Ti₄PtAg (P4/mmm) | DFT-PBEsol | formation enthalpy -0.38 eV/atom